| compound | functional | remark | result |
|---|---|---|---|
| hexagonal V$_{2}$AlC (0001)/cubic ZrO$_{2}$ (110) interface | r2SCAN+rVV10 with HSE06 band edges | this method failed a lab check: a barrier's change between two metals on one substrate | φ$_{Bn}$ 0.518 eV; φ$_{Bp}$ 4.48 eV |
| P6/mmm YGa2(11-20) on P63mc CdSe(10-10) | r2SCAN+rVV10 with HSE06 band edges | this method failed a lab check: a barrier's change between two metals on one substrate | φ$_{Bn}$ 0.0890 eV; φ$_{Bp}$ 1.37 eV |
| orthorhombic SrSn (010)/hexagonal MoTe$_{2}$ (0001) interface | r2SCAN+rVV10 with HSE06 band edges | this method failed a lab check: a barrier's change between two metals on one substrate | φ$_{Bn}$ 0.246 eV; φ$_{Bp}$ 0.962 eV |
| orthorhombic Pd$_{2}$B (101)/pyroxene-type BiGaO$_{3}$ (001) interface | r2SCAN+rVV10 with HSE06 band edges | this method failed a lab check: a barrier's change between two metals on one substrate | φ$_{Bn}$ 1.14 eV; φ$_{Bp}$ 1.80 eV |
| Os (0001)/SrHfO$_{3}$ (001) (orthorhombic perovskite type) | r2SCAN+rVV10 with HSE06 band edges | - | φ$_{Bn}$ 2.16 eV |
| Ir(111) on LaInO3(100) (orthorhombic perovskite structure) | r2SCAN+rVV10 with HSE06 band edges | - | φ$_{Bn}$ 1.86 eV |
| Sb (0001)/Y$_{2}$SiO$_{5}$ (001) (X2 oxyorthosilicate type) | r2SCAN+rVV10 with HSE06 band edges | - | φ$_{Bn}$ 3.72 eV |
| Ir (100)/1L-PtTe$_{2}$ contact | r2SCAN+rVV10 with HSE06 band edges | the sheet didn't stay whole; this method failed a lab check: a barrier's change between two contacts, against spectra | φ$_{Bn}$ 1.02 eV; φ$_{Bp}$ -0.368 eV |
| cubic LaS (100)/cubic Lu$_{2}$O$_{3}$ (110) interface | r2SCAN+rVV10 with HSE06 band edges | this method failed a lab check: a barrier's change between two metals on one substrate | φ$_{Bn}$ 1.16 eV; φ$_{Bp}$ 4.55 eV |
| cubic Ca (100)/sulvanite-type Cu$_{3}$VSe$_{4}$ (100) interface | r2SCAN+rVV10 with HSE06 band edges | this method failed a lab check: a barrier's change between two metals on one substrate | φ$_{Bn}$ 0.325 eV; φ$_{Bp}$ 1.37 eV |
| P63/mmc Cd(0001) on Pnma LaBO3(101) | r2SCAN+rVV10 with HSE06 band edges | this method failed a lab check: a barrier's change between two metals on one substrate | φ$_{Bn}$ 2.81 eV; φ$_{Bp}$ 3.93 eV |
| C40 NbGe$_{2}$ (0001)/cubic InAs (111)A interface | r2SCAN+rVV10 with HSE06 band edges | this method failed a lab check: a barrier's change between two metals on one substrate | φ$_{Bn}$ -0.0889 eV; φ$_{Bp}$ 0.380 eV |